With r2SCAN+rVV10 with HSE06 band edges, we obtain for an orthorhombic PtSi(011)/cubic CsH(100) Schottky contact (remark: this method failed a lab check: a barrier's change between two metals on one substrate) an electron barrier of 1.20 eV and a hole barrier of 2.02 eV.

With HSE06, as a correction to r2SCAN, we obtain for the (10-12) surface of SrCa2O3 in P-3m1 an ionisation energy by HSE06 of 4.77 eV and an electron affinity by HSE06 of -0.22 eV.